DFT results

α-cristobalite SiO2(101) with 4.9 single silanols per nm², band of the Zr-O stretch of OH bonded to Zr (one mode per cell) at the reacting site after the step Zr-O-H* + Hf(NMe2)4 → Zr-O-Hf(NMe2)3* + HNMe2 (earlier: ZrCl4 binds at O-H and loses Cl as HCl, then H2O replaces the grafted group's Cl with OH, releasing HCl (three times)), 1.6 nm² cell
functional: rev-vdW-DF2
remark: the product may have lower forms
avg. bond length (stretching bonds): 2.009 Å

β-phase Si3N4 (0001) surface with areal densities of 6.0 NH2/nm² and 6.0 NH/nm², band of the less bonded N-H stretch of hydrogen-bonded NH2 bonded to Hf and Si (one mode per cell) at the reacting site before the step N-H* + N-HfCl3* → (N)2HfCl2* + HCl (earlier: HfCl4 binds at N-H and loses Cl as HCl), cell covering 1.5 square nanometres
functional: r²SCAN+rVV10
avg. bond length (stretching bonds): 1.017 Å
interatomic force constant along the bond axis, from the Cartesian Hessian: 39.4 eV/Å²
HB length (H...Cl): 2.51 Å

uncovered (111) face of iridium, band of the Mo-Cl stretch of Cl bonded to Mo (one mode per cell) at the reacting site before the step MoO2Cl* → MoO2* + Cl* (earlier: MoO2Cl2 dissociates at its bond to Cl), cell covering 1.0 square nanometres
functional: r²SCAN+rVV10
avg. bond length (stretching bonds): 2.256 Å
interatomic force constant along the bond axis, from the Cartesian Hessian: 14.6 eV/Å²
portion of the band attributable to the stated motion: 78 %

uncovered (0001) face of ruthenium, band of the symmetric N-C stretch of CH3 bonded to N (one mode per cell) at the reacting site after the step SiMe3* → SiMe2* + Me* (earlier: SiMe3(NMe2) dissociates at its bond to NMe2), cell covering 1.0 square nanometres
functional: r²SCAN+rVV10
remark: the product may have lower forms
avg. bond length (stretching bonds): 1.462 Å
interatomic force constant along the bond axis, from the Cartesian Hessian: 18.4 eV/Å²

H-terminated Si(100)-(2×1) (one H per dimer atom), band of the antisymmetric Mo-N stretch of N bonded to C and Mo (mixed with the C-N stretch of N bonded to C and Mo; rock of CH3 bonded to C; one mode per cell) at the reacting site after the step Si-H* + Mo(NtBu)2(NMe2)2 → Si-Mo(NtBu)2(NMe2)* + HNMe2, cell covering 1.2 square nanometres
functional: DFT-PBEsol
remark: the product may have lower forms
avg. bond length (stretching bonds): 1.755 Å

clean Ge(001)-2×1, band of the Ge-H stretch of GeH bonded to three Ge (one mode per cell) at the reacting site after the step SiH3CH3(g) → SiH2CH3* + H* (at the two atoms of one dimer (bare Ge and bare Ge)), 2.6 nm² cell
functional: DFT-PBEsol
remark: the product may have lower forms
avg. bond length (stretching bonds): 1.554 Å

amorphous InGaZnO4 slab bearing 6.9 OH per square nanometer of surface, band of the Al-O stretch of O bonded to Al, In and Zn (mixed with the Zn-O stretch of O bonded to Al, In and Zn; the higher in wavenumber of 2 such; one mode per cell) at the reacting site after the step O-H* + O-AlCl2* → (O)2AlCl* + HCl (earlier: AlCl3 monomer binds at O-H and loses Cl as HCl), cell covering 1.2 square nanometres
functional: r²SCAN+rVV10
remark: one small patch, and a learned potential made the glass; other bonds also changed, which the equation doesn't show; the product may have lower forms
avg. bond length (stretching bonds): 1.802 Å
interatomic force constant along the bond axis, from the Cartesian Hessian: 11.4 eV/Å²
portion of the band attributable to the stated motion: 42 %

bare Mo(110), band of the C-H stretch of CH3 bonded to N (the lower in wavenumber of 2 such; 2 modes per cell) at the reacting site before the step NMe2* → MeN=CH2* + H* (earlier: NMe2 is adsorbed alone), 1.1 nm² cell
functional: rev-vdW-DF2
avg. bond length (stretching bonds): 1.114 Å

AlN(10-10) surface with each top-layer Al capped by one OH and each top-layer N by one H, band of the Al-O stretch of OH bonded to Al (mixed with the bend of OH bonded to Al; 3 modes per cell) at the reacting site before the step O-H* + Hf(NMe2)4 → O-Hf(NMe2)3* + HNMe2, cell covering 0.9 square nanometres
functional: DFT-PBEsol
avg. bond length (stretching bonds): 1.749 Å

hydroxylated α-Al2O3(0001), with 15.3 bridging OH per nm², band of the Al-O stretch of OH bonded to two Al (5 modes per cell) at the reacting site before the step O-H* + O-HfCl3* → (O)2HfCl2* + HCl (earlier: HfCl4 binds at O-H and loses Cl as HCl), 1.4 nm² cell
functional: DFT-PBEsol
avg. bond length (stretching bonds): 1.813 Å

bare (-111) surface of monoclinic HfO2, band of the antisymmetric Mo-F stretch of F bonded to Hf and Mo (one mode per cell) at the reacting site after the step MoF6 → MoF5* + F*, cell covering 1.3 square nanometres
functional: r²SCAN+rVV10
remark: other bonds also changed, which the equation doesn't show; the product may have lower forms
avg. bond length (stretching bonds): 2.082 Å
interatomic force constant along the bond axis, from the Cartesian Hessian: 5.5 eV/Å²